Calculated properties

Task: estimate the HSE06 result for Zn on Ge's site in zinc-blende GeSi (space group F-43m).
Answer: shortest Zn–Si separation, defect charge 0 2.32 angstrom, off-center displacement of Zn (charge state 0) 0.06 angstrom, shortest Zn–Si separation, defect charge -1 2.33 angstrom, off-center displacement of Zn (charge state -1) 0.01 angstrom, shortest Zn–Si separation, defect charge -2 2.33 angstrom and off-center displacement of Zn (charge state -2) 0.04 angstrom